Calculations on the band of the symmetric Si-H stretch of SiH2 bonded to Ge and Si (one mode per cell) at the reacting site after the step Si2H6(g) → Si2H5* + H* (at the two atoms of one dimer (bare Si and bare Ge)) on otherwise H-covered Si(001)-2×1 (2.4 nm² cell) with GGA-PBEsol (remark: not checked against measurements; the product may have lower forms; rough, from few k-points) yield a sum of the two in-plane components of the infrared intensity per cell of 85 km/mol.

Calculations on the band of the O-C stretch of CH3 bonded to O (mixed with the rock of CH3 bonded to O; the higher in wavenumber of 2 such; one mode per cell) at the reacting site after the step O-H* + Hf(OMe)4 → O-Hf(OMe)3* + MeOH on hydroxylated α-Al₂O₃(0001) (15.3 bridging OH/nm²) (A_cell = 1.4 nm²) with r2SCAN+rVV10 (remark: not checked against measurements; the product may have lower forms) yield an IR intensity per cell with the field normal to the surface of 58 km/mol.